According to r2SCAN+rVV10, RhW3P2 [P-62m, no. 189] has an atomic volume of 13.9 Å3/atom.
According to r2SCAN+rVV10, NbCo3P2 [P21/m] has an E_form of -0.70 eV atom⁻¹.
According to r²SCAN, In3ScO3 [R-3, no. 148] has an E_form of -1.87 eV atom⁻¹.
At the r²SCAN level, WThN3 [Pnma, no. 62] shows a shear modulus of elasticity of 118.9 GPa and an E-modulus of 312 GPa.
According to r2SCAN+U, FeMnLaBaO6 [R3, no. 146] has a highest magnetic moment on any atom of 3.91 Bohr magnetons, a saturation magnetic polarisation J_s of 0.77 T and an energy of the lowest non-ferromagnetic order relative to the ferromagnetic state of 5 meV per magnetic atom.
At the r²SCAN level, the CoNdSi(103) surface [I4_1md, no. 109] shows a γ_surf of 1.36 J m-2.
At the r²SCAN level, the (001) surface of Fe13Co2Rh5 [I4/mmm] shows a γ_surf of 2.67 J m-2.
According to PBEsol+DMFT at 600 K with a fixed double counting, thiospinel Ni2CuS4 (double counting: fixed, kelvin: 600) has a magnetic-ion character at the poorer band edge in DMFT, set to 0 if gapless or if a wide band determines the gap of 0.00 %.
According to r2SCAN+U, TlFeO4C [Pbcm, no. 57] has a theoretical band gap of 2.93 eV.
At the GGA-PBEsol level, Ga6FeCo5Sr12As6O18 [C222, no. 21] shows a ρ_calc of 6.06 g/cc, an energy relative to competing phases of 8 meV atom⁻¹ and an electronic density of states at the Fermi level N(E_F) of 0.22 per eV per atom.
At the r2SCAN+rVV10 level, H6B8O15 [Pc, no. 7] shows an atomic volume of 6.9 Å3/atom.
According to r²SCAN, Al6CoFe3 [P4/mmm, no. 123] (remark: the magnetic order is undecided) has a net magnetic moment μ of 0.07 μ_B/atom.
At the the RPA on a reaction (on r2SCAN's orbitals, with some energies from r2SCAN) level, NiMn2As2 [P-4m2, no. 115] (reaction: uptake_N2) (remark: from its rivals) shows an energy released by reactive uptake of N2 in the random-phase approximation of 0.47 eV per molecule.
According to r2SCAN+rVV10, Au2O [Pn-3m] has an E_form of 0.08 eV atom⁻¹.
According to r2SCAN+U, Co2As2O7 [P3] has an E_form of -1.31 eV atom⁻¹.
According to r²SCAN, GaSbO4 [Pnc2] (no spin) has an E_form of -1.77 eV atom⁻¹.
According to r²SCAN, PtCr3 [Pm-3n, no. 223] has a highest magnetic moment on any atom of 2.64 Bohr magnetons, a saturation magnetic polarisation J_s of 0.00 T, an abs((N_↑ − N_↓)/(N_↑ + N_↓)) at E_F of 0.00 % and an energy of the lowest non-ferromagnetic order relative to the ferromagnetic state of -394.2 meV per magnetic atom.
At the GGA-PBEsol level, Sc2WCoOs4B2 [P4/mbm] shows a theoretical band gap of 0.00 eV.
At the r2SCAN+rVV10 level, Al4P6S18 [C2, no. 5] shows an E_form of -0.63 eV atom⁻¹.
According to r²SCAN, CuFe2Ge [P4/mmm, no. 123] has a ρ_calc of 8.35 g/cc, an energy relative to competing phases of 62 meV atom⁻¹, an energy of cohesion of 4.26 eV atom⁻¹ and an electronic density of states at the Fermi level N(E_F) of 0.52 per eV per atom.
At the HSE level, Mg7NiMn6O14 [R-3] shows an atomic volume of 9.9 Å3/atom.
According to r2SCAN+rVV10, ordered CuSe0.2S0.8 [R-3m, no. 166] has a ρ_calc of 5.09 g/cc, an energy relative to competing phases of 14 meV atom⁻¹, an energy of cohesion of 3.83 eV atom⁻¹ and an electronic density of states at the Fermi level N(E_F) of 0.42 per eV per atom.
According to r²SCAN, the Rh6CoFe7(14-50) surface [R-3, no. 148] has a γ_surf of 2.14 J m-2.
According to r²SCAN, the (310) surface of Co6Al19 [C2/m] (no spin) has a work function Φ of 4.43 eV.